Task: estimate the GFN1-xTB (tight binding) result for ZnCu7 in Fm-3m.
Answer: bulk modulus B_0 62 GPa

Q: What does r²SCAN+SOC give for AgCu2In5 in Cm (-0.8% biaxial strain in the (001) plane) (remark: doubtful: the k-mesh, or the interpolation on it, may be too coarse)?
A: The density of states within about 0.2 eV of the Fermi energy is 0.315 states/eV per atom.